DFT results

Ti3IrN [Pm-3m] by r2SCAN meta-GGA → density of states at the Fermi energy including spin-orbit interaction 0.63 per eV per atom, atomisation energy per atom including spin-orbit effects 6.25 eV per atom
strontium tin germanide Sr₃SnGe₃ [Cmcm] by r2SCAN meta-GGA → Re εr at 633 nm wavelength 7.7, absorptive part ε2 of the complex permittivity for 633 nm light 17
La-Co-Zn compound La₄CoZn [F-43m] by r2SCAN meta-GGA → heat of formation -0.11 eV per atom
magnesium gold germanide MgAuGe [F-43m] by r2SCAN meta-GGA → dNN(Au–Ge) 2.68 Å, dNN(Mg–Au) 2.68 Å